Simulation summary

PBEsol predicts that δ′-NbN in P63/mmc (+2.4% uniaxial strain along [0001]) (remark: without LO-TO splitting) has a maximum zone-center phonon frequency (no LO-TO splitting) of 636 cm⁻¹.
PBEsol predicts that ScInAl2O6 in P-3m1 (at 9 GPa) (remark: without LO-TO splitting) has a maximum zone-center phonon frequency (no LO-TO splitting) of 823 cm⁻¹.
PET-MAD-S 1.6 (machine-learned potential) predicts that Li3Sb in #123 (remark: without LO-TO splitting) has a maximum zone-center phonon frequency (no LO-TO splitting) of 352 cm⁻¹.
MACE-MPA-0 (machine-learned potential) predicts that RhRuZn2 in #225 (remark: without LO-TO splitting) has a maximum zone-center phonon frequency (no LO-TO splitting) of 194 cm⁻¹.
SevenNet-l3i5 (machine-learned potential) gives chalcopyrite CuAlTe2 (+2.4% [110] uniaxial strain) (remark: without LO-TO splitting) a maximum zone-center phonon frequency (no LO-TO splitting) of 301 cm⁻¹.
PET-OMAD-S (machine-learned potential) predicts that B2 RuTa (remark: without LO-TO splitting) has a maximum zone-center phonon frequency (no LO-TO splitting) of 166 cm⁻¹.
GFN1-xTB (tight binding) gives In3Ga2AlN6 in #8 (remark: without LO-TO splitting) a maximum zone-center phonon frequency (no LO-TO splitting) of 491 cm⁻¹.
SevenNet-0 (machine-learned potential) gives BaAl2HfO6 in #44 (remark: without LO-TO splitting) a maximum zone-center phonon frequency (no LO-TO splitting) of 754 cm⁻¹.